[r2SCAN meta-GGA] NbPtAu [Cmcm]: interband part of Im ε(ω) at a photon energy of 0.5 eV = 54, interband part of Im ε(ω) at a photon energy of 0.75 eV = 32, interband part of Im ε(ω) at a photon energy of 1 eV = 30, interband part of Im ε(ω) at a photon energy of 1.25 eV = 27, interband part of Im ε(ω) at a photon energy of 1.5 eV = 25, interband part of Im ε(ω) at a photon energy of 2 eV = 24
[r2SCAN meta-GGA] Pt9CuSb2 [P4/mmm]: interband part of Im ε(ω) at a photon energy of 0.5 eV = 34, interband part of Im ε(ω) at a photon energy of 0.75 eV = 37, interband part of Im ε(ω) at a photon energy of 1 eV = 43, interband part of Im ε(ω) at a photon energy of 1.25 eV = 46, interband part of Im ε(ω) at a photon energy of 1.5 eV = 44, interband part of Im ε(ω) at a photon energy of 2 eV = 37
[r²SCAN+U] Pa2NpO6 [P-3m1]: interband part of Im ε(ω) at a photon energy of 0.5 eV = 5.0, interband part of Im ε(ω) at a photon energy of 0.75 eV = 4.5, interband part of Im ε(ω) at a photon energy of 1 eV = 5.7, interband part of Im ε(ω) at a photon energy of 1.25 eV = 3.3, interband part of Im ε(ω) at a photon energy of 1.5 eV = 2.5, interband part of Im ε(ω) at a photon energy of 2 eV = 1.8
[r2SCAN meta-GGA] CaZn5Al7 [Imm2]: interband part of Im ε(ω) at a photon energy of 0.5 eV = 211, interband part of Im ε(ω) at a photon energy of 0.75 eV = 125, interband part of Im ε(ω) at a photon energy of 1 eV = 83, interband part of Im ε(ω) at a photon energy of 1.25 eV = 59, interband part of Im ε(ω) at a photon energy of 1.5 eV = 45, interband part of Im ε(ω) at a photon energy of 2 eV = 26
[r2SCAN meta-GGA] MgZrAl [P-62m]: interband part of Im ε(ω) at a photon energy of 0.5 eV = 52, interband part of Im ε(ω) at a photon energy of 0.75 eV = 46, interband part of Im ε(ω) at a photon energy of 1 eV = 40, interband part of Im ε(ω) at a photon energy of 1.25 eV = 28, interband part of Im ε(ω) at a photon energy of 1.5 eV = 22, interband part of Im ε(ω) at a photon energy of 2 eV = 22
[r2SCAN meta-GGA] Sr2Cu4InGa3 [P-4m2]: interband part of Im ε(ω) at a photon energy of 3 eV = 5.2, interband part of Im ε(ω) at a photon energy of 5 eV = 5.3
[r2SCAN meta-GGA] ScPdAgIn [F-43m]: interband part of Im ε(ω) at a photon energy of 0.5 eV = 71, interband part of Im ε(ω) at a photon energy of 0.75 eV = 21, interband part of Im ε(ω) at a photon energy of 1 eV = 16, interband part of Im ε(ω) at a photon energy of 1.25 eV = 35, interband part of Im ε(ω) at a photon energy of 1.5 eV = 20, interband part of Im ε(ω) at a photon energy of 2 eV = 7.5
[r2SCAN meta-GGA] La6Pt5 [C2/m]: interband part of Im ε(ω) at a photon energy of 3 eV = 6.6, interband part of Im ε(ω) at a photon energy of 5 eV = 5.8